Computed values

- Zn₅Au₅Sr₂ (space group Pmmm): r2SCAN L* value 88, a* value -1, yellowness (b*) 5, CIELAB chroma C* 5